Si-site Ru at the coincidence heterointerface of CoSi2(111) (Si termination) with Si3N4(0001) (β phase), areal solute density 1/0.49 nm⁻², commensurate 4:1 surface cells, θ = 0°, ε(Si3N4) = -1.2%, -1.2% by DFT-r2SCAN (remark: not checked against measurements; an idealized interface, with no sites tried inside the Si3N4; depends on the coverage, as the cell is narrow; the fracture surfaces are metastable) => EFS^seg, bulk CoSi2 substitutional site to CoSi2 fracture surface (negative if bound) -0.71 eV